DFT results

Compound & Space group & System & Method & Remark & Result \\
\hline
CuIr$_8$ & No. 139 & (100) slab, 8.1 Å slab & r²SCAN+SOC & - & E$_{vac}$ − E$_F$ 4.87 eV \\
ZrNi2Si2 & I4/mmm & Li substituting for Si, 1 in 10 & BEEF-vdW & - & DOS within ~0.4 eV of E$_F$ 0.652 states/eV per atom \\
Rb4SSe & R-3m & (11-20) surface, 11.0 Å film & PBEsol & - & ionization energy 3.33 eV \\
Ga$_4$GeSb$_2$Te & No. 121 & - & MACE-MPA-0 (machine-learned potential) & - & lowest zone-centre optic mode frequency (negative when imaginary) 56.12 cm^-1 \\
Al$_3$Ge$_2$La & No. 194 & Si replacing Al (7-fold site), 1/18 substitution & HSE06 & - & substitutional energy 0.55 eV \\
Mg2YPd3 & P4/mmm & Ca substituting for Y, 1 in 4 & SevenNet-0 (machine-learned potential) & - & substitutional energy 0.33 eV \\
Br$_6$Cs$_2$U & No. 225 & - & rMS-RPBEl & doubtful: it includes the strain energy of another functional's geometry & E$_f$ -1.52 eV/atom \\
CaGa$_3$Rh & No. 107 & (100) slab, 12.6 Å slab & HSE06 & - & calculated electronic band gap 0.00 eV \\
CrMo & No. 227 & - & r2SCAN & - & E$_f$ 0.25 eV/atom \\
BiCuO$_2$ & No. 12 & (010) slab, 7.2 Å slab & r²SCAN+D3(BJ) & - & γ$_{surf}$ 0.43 J/m2 \\
Ga$_3$In$_3$PSb$_5$ & No. 8 & - & r²SCAN+SOC & - & E$_f$ -0.25 eV/atom \\
BiCu$_2$Sc$_2$ & No. 127 & - & r2SCAN & - & lattice parameter a 6.965 Å; lattice constant c 3.903 Å; crystal density 7.472 g/cm^3; average nearest-neighbor distance 2.629 Å; minimum distance between any two atoms 2.383 Å \\
La$_5$NS$_4$ & No. 12 & Zr replacing La (site 2 of 3), 1/15 substitution & r2SCAN & - & DOS within ~0.4 eV of E$_F$ 0.460 states/eV per atom \\
C$_4$GeSi$_3$ & No. 8 & - & HSEsol & - & calculated electronic band gap 2.89 eV \\
Bi2InSe4I & C2/m & neutral Bi interstitial, 24-atom cell & HSE06 & - & calculated widest DOS gap near the Fermi level E$_F$ 0.993 eV; calculated HOMO-LUMO gap 0.000 eV \\
BaLaF5 & C2/c & Y substituting for Ba, 1 in 6 & r2SCAN & - & substitutional energy 2.76 eV \\
AuLi$_2$Sn$_2$ & No. 141 & (001) slab, 9.8 Å slab & PBEsol+D3 & doubtful & DOS within ~0.2 eV of E$_F$ 0.466 states/eV per atom \\
Au$_3$Cu$_7$ & No. 12 & (100) slab, 19.9 Å slab & r2SCAN & - & calculated electronic band gap 0.00 eV \\
HfIn$_4$Zr$_5$ & No. 123 & (110) slab, 8.8 Å slab & HSE06 & doubtful: it includes the strain energy of another functional's geometry & γ$_{surf}$ 1.51 J/m2 \\
F$_6$PdSr & No. 166 & - & PBEsol & doubtful & m$_e$* 1.44 mₑ \\
Co$_3$Ti & No. 139 & - & PBEsol & - & DOS within ~0.4 eV of E$_F$ 1.298 states/eV per atom; electron spin polarization in an energy window around E$_F$ -43.63 %; maximum spin magnetic moment on a single atom 1.173 μB \\
S$_4$Te$_2$Ti$_3$ & No. 12 & - & HSE06+D3(BJ) & - & DOS within ~0.4 eV of E$_F$ 0.220 states/eV per atom \\
Sr4PSbCl2 & P2/m & - & TM & - & V/N 31.6 Å^3/atom \\
Al$_2$Ni & No. 12 & (100) slab, 19.2 Å slab & r2SCAN & - & γ$_{surf}$ 1.15 J/m2 \\